Simulation summary

bare Pd(111) slab, C atom (in C2H5; bonded to 3 H and C) of the adsorbed product of the step ZnEt2 → ZnEt* + Et*, surface coverage 0.95 nm⁻² / RPBE ΔSCF on r²SCAN+rVV10 geometries (remark: its lab check passed, but had no case like this; the product may have lower forms) / BE(C 1s) relative to the Fermi edge with single-line experimental calibration: 283.85 eV
hydroxylated hexagonal La2O3(0001) (10.0 OH/nm²), C atom (in C6H17HfN2O; bonded to 3 H and N; one of 2 alike) of the adsorbed product of the step O-Hf(NEtMe)3* + H2O → O-Hf(NEtMe)2(OH)* + HNEtMe (earlier: Hf(NEtMe)4 binds at O-H and loses NEtMe as HNEtMe), surface coverage 0.83 nm⁻² / PBEsol ΔSCF on r²SCAN+rVV10 geometries (remark: its lab check passed, but had no case like this; one of several forms of this termination; the surface is metastable, as it has a lower form; the product may have lower forms; a little less sure, as it converged slowly) / C 1s core ionization energy (relative to the vacuum level of the surface with no adsorbate, calibrated using one experimental peak): 289.21 eV
chlorinated α-Al2O3(0001), with 5.1 terminal Cl and 5.1 bridging OH per nm², C atom (in C4H12NSi; bonded to 3 H and C; one of 2 alike) of the adsorbed product of the step O-H* + SiH2(NEt2)2 → O-SiH2(NEt2)* + HNEt2, surface coverage 0.73 nm⁻² / r²SCAN ΔSCF on r²SCAN+rVV10 geometries (remark: its lab check passed, but had no case like this; the product may have lower forms) / C 1s core ionization energy (relative to the vacuum level of the surface with no adsorbate, calibrated using one experimental peak): 290.61 eV
W(110), with half a layer of O in threefold hollows (2×1), C atom (in C2H6N; bonded to 3 H and N; one of 2 alike) of the adsorbed product of the step Ti(NMe2)4 → Ti(NMe2)3* + NMe2*, coverage 0.88 per nm² / RPBE ΔSCF on r²SCAN+rVV10 geometries (remark: its lab check passed, but had no case like this; the product may have lower forms) / BE(C 1s) relative to the Fermi edge with single-line experimental calibration: 285.28 eV
bare bixbyite Y2O3(111), C atom (in C5H7O2; bonded to O and 2 C; one of 2 alike) of reacted acetylacetone (enol) (split into C5H7O2 (on Y) and H (on O)), coverage 0.52 per nm² / PBEsol ΔSCF on r²SCAN+rVV10 geometries (remark: its lab check passed, but had no case like this; other products may be lower; less sure, as electrons probably drifted into a level that the hole pulls down) / C 1s core ionization energy (relative to the vacuum level of the surface with no adsorbate, calibrated using one experimental peak): 291.91 eV
bare, distorted (100) surface of cubic TaN, C atom (bonded to N and 3 C; one of 2 alike) of intact adsorbed SiH2(NHtBu)2, surface coverage 0.65 nm⁻² / RPBE ΔSCF on r²SCAN+rVV10 geometries (remark: its lab check passed, but had no case like this; the thin slab distorts; the surface is metastable, as it has a lower form; the slab is probably too thin, so it may be 0.4 eV off; the hole is probably overscreened in this small cell) / BE(C 1s) relative to the Fermi edge with single-line experimental calibration: 287.55 eV
NH2- and NH-covered beta-phase Si3N4(10-10) (4.5 and 4.5 per nm², respectively), C atom (bonded to 3 H and Al; C-Al 1.98 Å) of intact adsorbed AlMe3, surface coverage 0.76 nm⁻² / r²SCAN ΔSCF on r²SCAN+rVV10 geometries (remark: its lab check passed, but had no case like this) / C 1s core ionization energy (relative to the vacuum level of the surface with no adsorbate, calibrated using one experimental peak): 287.30 eV
fluorinated wurtzite ZnO(10-10), with 11.9 F per nm², C atom (in C5HF6O2; bonded to H and 2 C) of reacted hexafluoroacetylacetone (enol) (split into C5HF6O2 (on Zn) and H (on O)), coverage 0.75 per nm² / HSE06 ΔSCF on r²SCAN+rVV10 geometries (remark: its lab check passed, but had no case like this; the surface is metastable, as it has a lower form; other products may be lower) / C 1s core ionization energy (relative to the vacuum level of the surface with no adsorbate, calibrated using one experimental peak): 291.27 eV
amorphous Ta2O5 with a surface OH density of 4.7 nm⁻², C atom (bonded to H and 2 C; one of 3 alike) of intact adsorbed pyridine, surface coverage 0.79 nm⁻² / r²SCAN ΔSCF on r²SCAN+rVV10 geometries (remark: its lab check passed, but had no case like this; one small patch, and a learned potential made the glass; the surface is metastable, as it has a lower form) / C 1s core ionization energy (relative to the vacuum level of the surface with no adsorbate, calibrated using one experimental peak): 289.98 eV
bare Cu2O(111) surface, C atom (in C5HF6O2; bonded to O and 2 C; one of 2 alike) of reacted hexafluoroacetylacetone (enol) (split into C5HF6O2 (on Cu) and H (on O)), surface coverage 0.81 nm⁻² / PBEsol ΔSCF on r²SCAN+rVV10 geometries (remark: its lab check passed, but had no case like this; another termination may be more stable; the surface is metastable, as it has a lower form; includes a rearrangement of the slab; other products may be lower; less sure, as electrons probably drifted into a level that the hole pulls down) / C 1s core ionization energy (relative to the vacuum level of the surface with no adsorbate, calibrated using one experimental peak): 291.34 eV
bare monoclinic ZrO2(-111), C atom (bonded to 2 C and F, and to Zr of the surface) of intact adsorbed hexafluorobutadiene, coverage 0.75 per nm² / PBEsol ΔSCF on r²SCAN+rVV10 geometries (remark: its lab check passed, but had no case like this; at best metastable, as a reacted form is lower) / C 1s core ionization energy (relative to the vacuum level of the surface with no adsorbate, calibrated using one experimental peak): 291.09 eV
Si(100)-(2×1), with one OH and one H on each dimer, and every OH on the same side of the row, C atom (in C12H31MoN4; bonded to 3 H and C; one of 6 alike) of reacted Mo(NtBu)2(NMe2)2 (turned into C12H31MoN4 (with H from the slab, on O)), coverage 0.42 per nm² / r²SCAN ΔSCF on r²SCAN+rVV10 geometries (remark: its lab check passed, but had no case like this; the surface is metastable, as it has a lower form; other products may be lower) / C 1s core ionization energy (relative to the vacuum level of the surface with no adsorbate, calibrated using one experimental peak): 289.64 eV
fluorinated (001) surface of monoclinic HfO2 with a bridging F coverage of 7.6 nm⁻², C atom (in C2H5O; bonded to 2 H, O and C) of reacted Si(OEt)4 (split into C6H15O3Si (on Hf and O) and C2H5O (on Hf)), surface coverage 0.95 nm⁻² / r²SCAN ΔSCF on r²SCAN+rVV10 geometries (remark: its lab check passed, but had no case like this; one of several forms of this termination; the surface is metastable, as it has a lower form; other products may be lower) / C 1s core ionization energy (relative to the vacuum level of the surface with no adsorbate, calibrated using one experimental peak): 291.49 eV
bare (100) face of diamond, reconstructed 2×1 with symmetric dimers, C atom (bonded to H, N and C, and to C of the surface) of intact adsorbed pyridine, surface coverage 0.99 nm⁻² / r²SCAN ΔSCF on r²SCAN+rVV10 geometries / C 1s core ionization energy (relative to the vacuum level of the surface with no adsorbate, calibrated using one experimental peak): 290.93 eV / C 1s CLS relative to the substrate component: -0.02 eV / C 1s BE shift from the substrate line (initial-state part only): -0.50 eV / final-state relaxation term in BE(C 1s) − BE(substrate C 1s): 0.48 eV
bare Re(0001), C atom (in C2H6N; bonded to 3 H and N; one of 2 alike) of the adsorbed product of the step SiMe3(NMe2) → SiMe3* + NMe2*, coverage 0.95 per nm² / PBEsol ΔSCF on r²SCAN+rVV10 geometries (remark: its lab check passed, but had no case like this; the product may have lower forms) / BE(C 1s) relative to the Fermi edge with single-line experimental calibration: 285.21 eV
bare Ge(100), with buckled dimers (p(2×2)), C atom (in C4H13N2Si; bonded to 3 H and N; one of 4 alike) of the adsorbed product of the step SiH(NMe2)3 → SiH(NMe2)2* + NMe2*, coverage 0.78 per nm² / HSE06 ΔSCF on r²SCAN+rVV10 geometries (remark: its lab check passed, but had no case like this; the product may have lower forms) / C 1s core ionization energy (relative to the vacuum level of the surface with no adsorbate, calibrated using one experimental peak): 290.78 eV